{"formula": "Pt3AgCu8", "sg": "Pmmm, #47", "xc": "r²SCAN", "lattice constant a [Å]": 3.641, "lattice constant b [Å]": 3.777, "lattice constant c [Å]": 11.31}
{"formula": "AgRa2ReS2O4", "sg": "I4/mmm, #139", "xc": "PET-MAD-S 1.6 (machine-learned potential)", "remark": "doubtful: the cell and its end members may not have kept one structure", "energy of mixing from AgRa2ReO6 and AgRa2ReS6 in the Fm-3m structure [meV/atom]": 40.06}
{"formula": "CoNi4Al5", "sg": "C2/m", "xc": "GGA-PBEsol", "volume [Å³ per atom]": 11.6}
{"formula": "CrTe3Se8", "sg": "P-3m1, #164", "xc": "HSE", "calculated band gap [eV]": 0.00}
{"formula": "CrB4", "sg": "Pnnm", "xc": "GGA-PBEsol", "density of states within about 0.4 eV of the Fermi level [states/eV per atom]": 0.116, "shear modulus (Hill average) [GPa]": 274.1, "Young's modulus (Hill average) [GPa]": 622.4, "Poisson's ratio (Hill average)": 0.135, "longitudinal speed of sound in a polycrystal [km/s]": 12.17, "transverse speed of sound in a polycrystal [km/s]": 7.904}
{"formula": "Ba2Al (010)", "sg": "C2/m, #12", "case": "9.1 Å film", "xc": "PET-MAD-S 1.6 (machine-learned potential)", "surface energy [J/m²]": 0.31}
{"formula": "BeCd2ZnS4 (11-20)", "sg": "R3m, #160", "case": "9.6 Å film", "xc": "vdW-DF2", "calculated smallest direct gap [eV]": 1.808}
{"formula": "AgZnGa", "case": "(11-20) film, about 9 Å thick", "xc": "DFT-LDA", "work function [eV]": 4.62}
{"formula": "TaRh2 (001)", "sg": "Cmcm, #63", "case": "9.7 Å film", "xc": "vdW-DF2", "remark": "doubtful: it includes the strain energy of another functional's geometry", "surface energy [J/m²]": 1.83}
{"formula": "BaNiO3", "sg": "P63mc", "case": "Ca substituting for Ba, 1 in 6", "xc": "r²SCAN", "remark": "doubtful", "substitution energy [eV]": 0.79}
{"formula": "La5In3", "sg": "C2/c, #15", "case": "V_In× center (next to 2 In and 8 La), 32-atom cell, La-rich", "xc": "GGA-PBEsol", "formation energy [eV]": 0.84}
{"formula": "Rh2AgZn3", "sg": "Cmmm", "case": "neutral Zn vacancy (14-fold site), 24-atom cell", "xc": "GGA-PBEsol", "density of states within about 0.4 eV of the Fermi level [states/eV per atom]": 0.368}
{"formula": "Rh2Cu2Zn3", "sg": "R-3m, #166", "case": "Ru_Rh center, 25% Ru", "xc": "AM05", "density of states within about 0.4 eV of the Fermi level [states/eV per atom]": 0.622}
{"formula": "LaInO (100)", "sg": "P4/nmm, #129", "case": "10.1 Å film", "xc": "HSE", "density of states within about 0.2 eV of the Fermi level [states/eV per atom]": 0.172}
{"formula": "IrCo10Ni3", "sg": "P3m1", "xc": "PBEsol+DMFT", "largest lasting moment of a d shell in the paramagnet [μB]": 1.022, "largest instantaneous moment of a d shell [μB]": 1.694}
{"formula": "Pt2PdTeSe5", "sg": "Cm, #8", "xc": "r2SCAN+D3(BJ)", "volume [Å³ per atom]": 21.1}